Calculated properties

When BN (P-6m2) is calculated with LDA (remark: doubtful: the k-points may have missed a band edge, or a crossing of bands), the me* is 0.82 m_e. We ran rigid-ion Morse (force field) on SrGeO3 (R32) (under an applied pressure of 5 GPa) (remark: without LO-TO splitting) and found that its highest-frequency Γ mode without LO–TO splitting is 903 cm-1.